Computed values

formula & space group & system & functional & remark & result \\
\hline
BaCaPt & P4/nmm & (100) surface, 9.4 Å film & optPBE-vdW & doubtful: it includes the strain energy of another functional's geometry & surface energy 0.5 J/m² \\
TiCoGe & Pnma & - & GGA-PBEsol & - & volume 13 Å³ per atom \\
Fr4RbBr5 & Immm & (001) face, slab thickness = 12.8 Å & GGA-PBEsol & - & surface energy 0.2 J/m² \\
Sr2OsH6 & Fm-3m & Os_i (q = 0) center, 72-atom cell, chemical potentials of the pure elements & r2SCAN+D3(BJ) & - & formation energy 4.3 eV \\
YNi3Zn2 & Cmmm & - & r2SCAN+SOC & - & density of states within about 0.4 eV of the Fermi level 0.587 states/eV per atom \\
wurtz-stannite MgCu2SiS4 & - & - & r²SCAN & - & formation energy -0.9 eV per atom \\
MgCdZn4S6 & P3m1 & Mg_Zn (q = 0) center (site 3 of 4), 36 atoms/cell & r²SCAN & - & mean outward shift of the defect site's first shell of neighbours 0.081 Å; largest shift of a host atom 0.086 Å \\
Hf5CoZn4 & P4/mmm & (110) face, slab thickness = 4.6 Å & HSE & doubtful: it includes the strain energy of another functional's geometry & surface energy 1.9 J/m² \\
SrYAuSe3 & Cmcm & P substituting for Se (6-fold site), 1 in 18 & GGA-PBEsol & doubtful & net spin moment of the cell 0.250 μB; largest spin moment on one atom 0.058 μB \\
Ru2Rh9Pt & P4/mmm & neutral Rh vacancy (site 3 of 4), 48-atom cell & r²SCAN & - & mean outward shift of the defect site's first shell of neighbours -0.036 Å; largest shift of a host atom 0.062 Å \\
HfCoAl2 & - & (001) film, about 13 Å thick (on the ordered crystal's own axes), with Ga for the outermost Al & HISS & - & work function 4.3 eV \\
Zr2PtPdCu2In2 & P-4m2 & Fe_Cu center (site 1 of 2), substituted fraction x = 1/8 & r²SCAN & - & lattice constant a 4.605 Å; lattice constant c 6.486 Å; mean distance from the doped site to its 8 nearest neighbours 2.809 Å; change in volume per atom 0.046 % \\
Ca2AuCuP2 & P-6m2 & neutral P vacancy (next to 3 Cu), 24-atom cell, from the pure elements & PET-OMAD-S (machine-learned potential) & - & formation energy 3.7 eV \\
InAu2SbBi2 & R3m & (11-20) surface, 9.4 Å film & HSE & doubtful & density of states within about 0.2 eV of the Fermi level 0.398 states/eV per atom \\
LaNiIn & P-62m & - & GAM & doubtful: it includes the strain energy of another functional's geometry & formation energy -0.3 eV per atom \\
FeCoGaSi & F-43m & (110) surface, 7.9 Å film & LDA & - & density of states within about 0.2 eV of the Fermi level 0.780 states/eV per atom \\
Ti4CrPd3 & P4/mmm & (110) face, slab thickness = 4.1 Å & MACE-MPA-0 (machine-learned potential) & - & surface energy 1.7 J/m² \\
Ag6ZnGa5 & C2/m & - & GAM & doubtful: it includes the strain energy of another functional's geometry & formation energy -0.1 eV per atom \\
TaRhCu4 & F-43m & - & HSE & - & bulk modulus 201 GPa \\
MnCo2Pb & Fm-3m & - & r2SCAN+rVV10 & - & density of states within about 0.4 eV of the Fermi level 0.646 states/eV per atom; spin polarisation near the Fermi level -19.10 %; largest spin moment on one atom 3.541 μB \\
BeSe & P4/nmm & I substituting for Se, 1 in 16 & rVV10 & - & substitution energy 2.6 eV \\
CaMgGa2Al & I-4m2 & - & PET-OMat-S (machine-learned potential) & - & formation energy -0.4 eV per atom \\
Ni2AuIn & P6mm & - & GGA-PBEsol & - & lowest optical phonon at the zone centre (negative if imaginary) 34.75 cm⁻¹ \\
NaGaGeO4 & I-4 & neutral Ge vacancy, 35-atom cell, from the pure elements & GGA-PBEsol & - & formation energy 11.9 eV \\
LiAgCuTaTe4 & P222 & - & LDA & - & energy of mixing from Ag2CuTaTe4 and Li2CuTaTe4 in the P-42m structure -2.739 meV/atom \\
CaRhO3 & Cmcm & - & r²SCAN & - & formation energy -2.0 eV per atom \\
TiPdSi & Pnma & (001) face, slab thickness = 14.7 Å & r²SCAN & - & work function 3.9 eV \\
beta-TaNO & - & P_N center, substituted fraction x = 1/16 & HSE & - & substitution energy 4.7 eV \\
LaIn & - & (110)-oriented film, about 14 Å thick, with gallium in place of the outermost indium & AM05 & - & work function 2.4 eV \\
CsAg3Se2 & C2/m & Va_Ag (q = 0) center (next to 7 Ag and 3 Se), 36 atoms/cell & r²SCAN & - & mean outward shift of the defect site's first shell of neighbours -0.101 Å; largest shift of a host atom 0.509 Å \\
Pb2CdSTe2 & P-3m1 & (11-20) face, slab thickness = 8.7 Å & GGA-PBEsol & - & surface energy 0.3 J/m² \\
MgZrPd2 & P4/mmm & (110) face, slab thickness = 4.5 Å & HSE & doubtful & work function 3.7 eV \\